| Formula | Symmetry | Method | Result |
|---|---|---|---|
| TiAu6Al | C2/m | r²SCAN | net magnetic moment 0.00 μB/atom |
| Rh2PtZn | Cm | r²SCAN | resistivity times mean free path along worst axis 14.7 ×10⁻¹⁶ Ω m² |
| LiScVCl6 | P-31c | r2SCAN+U | formation energy -2.06 eV/atom |
| SrPt6Al12 | R-3m | r²SCAN | mean Bader charge (Sr) 1.33 e; mean Bader charge (Pt) -3.65 e; mean Bader charge (Al) 1.71 e |
| PtCuGa4 | P4/mmm | r²SCAN | nearest neighbours (Cu–Ga) 2.51 Å; nearest neighbours (Pt–Ga) 2.56 Å |
| ZnGa3Sb4 | I-42m | r2SCAN+rVV10 | band centre from the Fermi level (filled shells, Sb 5s) -9.03 eV; electrons per atom (filled shells, Sb 5p) 3.5; band centre from the Fermi level (filled shells, Sb 5p) -2.33 eV |
| NaBa3RhO6 | R-3c | r²SCAN | site moments (Rh) 0.92 μB |
| V3W2 | C2/m | r²SCAN | mean Bader basin volume (V) 11.1 Å³; mean Bader basin volume (W) 19.1 Å³ |
| RhCuZn2 | Fm-3m | r²SCAN | electrons per atom (filled shells, Rh 4d) 8.9; band centre from the Fermi level (filled shells, Rh 4d) -2.53 eV; electrons per atom (filled shells, Cu 3d) 9.8; band centre from the Fermi level (filled shells, Cu 3d) -3.35 eV; electrons per atom (filled shells, Zn 3d) 10; band centre from the Fermi level (filled shells, Zn 3d) -7.53 eV |
| TmRh4Ge2 | Pnma | r²SCAN | mean Bader basin volume (Tm) 13.5 Å³; mean Bader basin volume (Rh) 17.0 Å³; mean Bader basin volume (Ge) 12.8 Å³ |
| Cs2AmBr6 | P-3m1 | r2SCAN+rVV10 | volume 36.1 Å³/atom |
| Y5Al2Bi2 | Cmce | r2SCAN+rVV10 | net magnetic moment 0.10 μB/atom |
| VPd3Pt4 | I4/mmm | r²SCAN | mean Bader basin volume (V) 9.0 Å³; mean Bader basin volume (Pd) 14.2 Å³; mean Bader basin volume (Pt) 16.7 Å³ |
| Th2PaPuSe4 | P2/m | r2SCAN+rVV10 | states at Fermi level with spin-orbit coupling 0.79 per eV per atom |
| Au2AsTe | Cm | r2SCAN+rVV10 | states at the Fermi level per eV per atom of its element (Au 5d) 0.095; states at the Fermi level per eV per atom of its element (As 4s) 0.023; states at the Fermi level per eV per atom of its element (As 4p) 0.36; states at the Fermi level per eV per atom of its element (Te 5s) 0.008; states at the Fermi level per eV per atom of its element (Te 5p) 0.50 |
| CsSeO2Cl | P21/m | r²SCAN | electrons per atom (filled shells, Cs 5p) 6.0; band centre from the valence band top (filled shells, Cs 5p) -6.11 eV; electrons per atom (filled shells, Se 4p) 2.3; band centre from the valence band top (filled shells, Se 4p) -4.43 eV; electrons per atom (filled shells, Cl 3p) 5.5; band centre from the valence band top (filled shells, Cl 3p) -1.46 eV |